Simulation summary

DFT (PBEsol) gives a La-for-Ba substitution in BaMg₂AgGa (I4mm, No. 107) (1-in-5 replacement) a substitution energy E_sub of -0.20 eV.
SevenNet-0+D3(BJ) (machine-learned potential) predicts that a Sn-for-P substitution in LiZnPO₄ (I4̄, No. 82) (1-in-5 replacement) has a substitution energy E_sub of 6.14 eV.
DFT (PBEsol) gives a S-for-As substitution (next to 4 Ti) in Ba₂Ti₂Fe₂As₄O (Fmmm, No. 69) (1-in-12 replacement) a substitution energy E_sub of -1.16 eV.
r2SCAN meta-GGA predicts that Zr substituting for Al in chalcopyrite AgAlSe2 (I-42d) (1 in 10) has a substitution energy E_sub of 0.21 eV.
r2SCAN meta-GGA gives a Se-for-P substitution (site 1 of 6) in Ga₇P₆As (Cm, No. 8) (1-in-12 replacement) a substitution energy E_sub of 0.93 eV.
optB88-vdW predicts that an Ir-for-Al substitution in Cr₂AlC MAX phase (P6₃/mmc, No. 194) (1-in-8 replacement) (remark: doubtful: it includes the strain energy of another functional's geometry) has a substitution energy E_sub of 0.16 eV.
HSE06 hybrid DFT gives H substituting for O in tetragonal zircon BiVO4 (I41/amd) (1 in 24) a substitution energy E_sub of 3.63 eV.
MACE-MPA-0 (machine-learned potential) gives Ga substituting for Ge (site 2 of 7) in Sn3Ge7Si6 (Cm) (1 in 14) a substitution energy E_sub of 0.13 eV.
r2SCAN meta-GGA predicts that Pb substituting for Si (next to 4 Si) in SiSn (I-4) (1 in 15) has a substitution energy E_sub of 0.72 eV.
r2SCAN+SOC gives a Ru-for-Pd substitution in B20 PdAl (1-in-16 replacement) a substitution energy E_sub of 0.92 eV.
r2SCAN meta-GGA predicts that a Hf-for-Zr substitution in Y₃Zr₃TaN₈ (R3̄m, No. 166) (1-in-12 replacement) (remark: doubtful: two programs disagree under PBEsol) has a substitution energy E_sub of -0.07 eV.
DFT-LDA predicts that an Au-for-Pt substitution in TiTaPtAl₃ (Amm2, No. 38) (1-in-6 replacement) (remark: doubtful: it includes the strain energy of another functional's geometry) has a substitution energy E_sub of 0.83 eV.
r2SCAN meta-GGA gives a Lu-for-Y substitution in CaY₂Al₉ (R3̄m, No. 166) (1-in-8 replacement) a substitution energy E_sub of 0.17 eV.
r2SCAN+D3(BJ)+SOC gives a Se-for-Te substitution (site 7 of 7) in MgHg₆Te₇ (Cm, No. 8) (1-in-21 replacement) (remark: doubtful: it includes the strain energy of another functional's geometry) a substitution energy E_sub of -0.07 eV.
DFT (PBEsol) gives Co substituting for Pt in Pt2Si (I4/mmm) (1 in 16) (remark: doubtful: the cell's symmetry or starting geometry may have kept it from a lower structure) a substitution energy E_sub of 0.63 eV.
DFT-LDA predicts that a Pb-for-Si substitution in orthorhombic Cu₂ZnSiSe₄ (1-in-4 replacement) (remark: doubtful: it includes the strain energy of another functional's geometry) has a substitution energy E_sub of 1.06 eV.
r2SCAN meta-GGA predicts that a Te-for-P substitution in GaAl₄P₄As (I4̄, No. 82) (1-in-16 replacement) has a substitution energy E_sub of 1.75 eV.
r2SCAN meta-GGA predicts that a vanadium-for-Ti substitution (site 2 of 2) in TiTaRu₂ (Cmmm, No. 65) (1-in-6 replacement) has a substitution energy E_sub of 1.40 eV.
PET-OMat-S (machine-learned potential) predicts that an Au-for-Pd substitution in PdIn (Pm3̄m, No. 221) (1-in-16 replacement) has a substitution energy E_sub of 0.80 eV.
DFT-LDA gives an As-for-N substitution (site 8 of 8) in ScIn₃Ga₄N₈ (Pm, No. 6) (1-in-16 replacement) (remark: doubtful: it includes the strain energy of another functional's geometry) a substitution energy E_sub of 2.24 eV.
optB88-vdW predicts that Sb substituting for Si in SrAg2SiTe4 (I222) (1 in 4) (remark: doubtful: it includes the strain energy of another functional's geometry) has a substitution energy E_sub of 0.89 eV.
r2SCAN+rVV10 gives Co substituting for Hf in Hf2Si (I4/mcm) (1 in 16) (remark: doubtful: it includes the strain energy of another functional's geometry) a substitution energy E_sub of 2.53 eV.
r2SCAN+D3(BJ) predicts that a Br-for-F substitution (site 6 of 6) in ZnAs₂F₁₂ (P1̄, No. 2) (1-in-36 replacement) (remark: doubtful: it includes the strain energy of another functional's geometry) has a substitution energy E_sub of 2.74 eV.
r2SCAN+rVV10 predicts that a Ni-for-Co substitution in SrCo₂Ga₃ (Cmcm, No. 63) (1-in-8 replacement) (remark: doubtful: it includes the strain energy of another functional's geometry) has a substitution energy E_sub of -0.65 eV.